* the gas-phase addition MoO2Cl2 + HBr → MoO(OH)BrCl2: ωB97X-D3(BJ) partial charge on the product's molybdenum atom (Hirshfeld scheme) 0.85 e
* gas-phase reaction MoH2Cp2 + cyclo[CH2SiH2CH2SiH2] → MoH(CH2SiH2CH2SiH3)Cp2, second reactant: a molecular model of a carbosilane ring of two Si; surface modeled: a low-k organosilicate: ωB97X-D3(BJ) partial charge on the product's molybdenum atom (Hirshfeld scheme) 0.43 e, product Hirshfeld net charge on the reaction-site Si 0.29 e
* gas-phase oxidative addition MoHCp(CO)2 + CH4 → MoH2(CH3)Cp(CO)2: ωB97X-D3(BJ) (remark: the path may end in a higher isomer of the product) partial charge on the product's molybdenum atom (Hirshfeld scheme) 0.38 e